{"formula": "Fe3Au5", "sg": "Cmmm", "xc": "PET-OMat-S (machine-learned potential)", "bulk modulus K [GPa]": 129}
{"formula": "TiNbCo4", "sg": "F-43m", "xc": "r²SCAN", "mass density [g cm⁻³]": 8.598, "average nearest-neighbor distance [Å]": 2.468, "unit-cell edge length a [Å]": 6.626, "mean Ti-site bond distance (CN = 16) [Å]": 2.776}
{"formula": "Cu4ZnCdAl2Te8", "sg": "Amm2", "case": "-1% equibiaxial strain in (001)", "xc": "PBEsol", "density of electronic states g(E) within roughly 0.4 eV on either side of the Fermi level [states/eV per atom]": 0.426, "E_strained − E_unstrained [meV per atom]": 0.590, "average in-plane stress (tensile positive) [GPa]": -0.472}
{"formula": "BaCdTiSe4", "sg": "P21/m", "xc": "MACE-MPA-0 (machine-learned potential)", "remark": "doubtful: it relaxed to a cell whose proportions differ from the given one's by over 8%", "volume per atom [Å^3/atom]": 32.4}
{"formula": "ScZrBi", "sg": "I4/mmm", "xc": "MACE-MPA-0 (machine-learned potential)", "remark": "without LO-TO splitting", "ω_max(Γ) [cm⁻¹]": 183}
{"formula": "La5Ge4", "sg": "C2/m", "xc": "PBEsol", "density of electronic states g(E) within roughly 0.2 eV on either side of the Fermi level [states/eV per atom]": 0.782}
{"formula": "Cu6Sn", "sg": "R-3m", "case": "+2.25% biaxial strain in the (10-10) plane", "xc": "PBEsol", "volume per atom [Å^3/atom]": 13.0}
{"formula": "Mn3S2Te", "sg": "P63mc", "xc": "PBEsol", "ΔEf [eV/atom]": -0.19}
{"formula": "LaNi", "sg": "Cmcm", "xc": "v2-sregTM", "density of electronic states g(E) within roughly 0.2 eV on either side of the Fermi level [states/eV per atom]": 0.873, "average Fermi velocity [10⁵ m/s]": 3.758}
{"formula": "Na2CdMnCl6", "sg": "R3", "xc": "PBEsol", "remark": "doubtful", "reciprocal of the direction-averaged inverse hole effective mass [m_e]": 1.423}
{"formula": "HgMg2Te3", "sg": "Imm2", "xc": "AM05", "bulk modulus K [GPa]": 37}
{"formula": "Fe2NiAl3", "sg": "P4/mmm", "xc": "PBEsol", "volume per atom [Å^3/atom]": 11.5}